{"compound": "wz-AlN:Sc (16.7 at.% of cations) with Sc in unbroken [0001] columns", "system": "unstrained single-domain Al40Sc8N48 supercell", "method": "PBEsol", "33 component of the piezoelectric stress tensor e [C/m²]": 2.09, "31 component of the piezoelectric stress tensor e [C/m²]": -0.72, "15 component of the piezoelectric stress tensor e [C/m²]": -0.31, "piezoelectric stress constant e31,f of a clamped thin film [C/m²]": -1.64}
{"compound": "gas-phase ion-pair formation e⁻ + BMe3(NCMe) → BMe2(NCMe)⁺ + CH3⁻ + e⁻", "system": "NCMe: acetonitrile", "method": "PBE0-D3(BJ)//ωB97X-D3(BJ)", "remark": "not checked against measurements", "thermochemical reaction threshold ΔE(0 K) [eV]": 8.37}
{"compound": "CO2 adsorbed on freestanding monolayer h-BN", "system": "associative (non-dissociative) adsorption at 0.74 nm⁻²", "method": "r2SCAN+rVV10", "surface distortion energy [eV]": 0.00, "adsorbate distortion energy [eV]": 0.00, "interaction term of the adsorption energy, with adsorbate and surface in their deformed geometries [eV]": -0.18, "change in nonlocal dispersion energy on adsorption [eV]": -0.11, "ΔZPE of adsorption [eV]": 0.01, "largest harmonic wavenumber of the adsorbed species [cm^-1]": 2404}
{"compound": "0.50 ML O/Mo(110) in the (2×1) phase (3-fold hollow sites)", "system": "reaction aniline → NHPh* + H* (by N-H scission, on the surface's metal atoms), in-plane cell area 1.12 nm², pressure of the gas 10 Pa", "method": "transition-state theory on rev-vdW-DF2//r2SCAN+rVV10", "remark": "this method missed its lab check on sticking probabilities; assumes that the H is carried off", "lg(r_net / s⁻¹) per site, competing pathways excluded, T = 150 °C": 1.1, "lg(r_net / s⁻¹) per site, competing pathways excluded, T = 250 °C": 0.8, "lg(r_net / s⁻¹) per site, competing pathways excluded, T = 350 °C": 0.5, "lg(r_net / s⁻¹) per site, competing pathways excluded, T = 450 °C": 0.3}
{"compound": "gaseous SnCl2(NH3)", "system": "name: amminedichlorotin", "method": "ωB97M-V//ωB97X-D3(BJ)", "remark": "not checked against measurements", "vertical IP [eV]": 9.20, "adiabatic ionisation potential (AIP) [eV]": 8.75, "electron affinity (adiabatic, anion in loosely held pieces) [eV]": 0.95, "VDE of the anion (dissociated into weakly bound fragments) [eV]": 1.98}
{"compound": "zinc-blende AlP", "space_group": "F-43m", "system": "Cl on P's site", "method": "r2SCAN with HSE06 band edges", "remark": "such peaks were too low in GaN", "PL band maximum ħω_max for radiative capture of a VBM hole in charge state +1 [eV]": 1.74}
{"compound": "amorphous Ga-Zn-O with Ga:Zn = 5:1", "system": "Zn atom (bonded to 3 O; to 4 O without the defect; 3.23 Å from the defect) at an O vacancy holding two H (charge +2; as one H on metal and a hydroxyl; the missing O was bonded to 2 Ga and 2 Zn; nearest metals Ga at 1.8 Å, Zn at 2.2 Å, Ga at 2.3 Å, Zn at 2.5 Å and Ga at 3.2 Å)", "method": "r2SCAN", "remark": "such values missed their lab check; a learned potential made the glass", "electric quadrupole interaction constant C_Q(⁶⁷Zn) [MHz]": 45.5, "EFG asymmetry parameter η": 0.07}
{"compound": "F_i in amorphous InGaZnO4 with a low mass density of 4.75 g/cm³", "system": "fluoride-type F with two In nearest neighbors (2.16, 2.24 Å), defect in the -1 state", "method": "r2SCAN", "remark": "a learned potential made the glass", "highest local vibrational mode frequency of the defect (harmonic, frozen host) [cm^-1]": 338, "Bader effective charge of that F [e]": -0.78}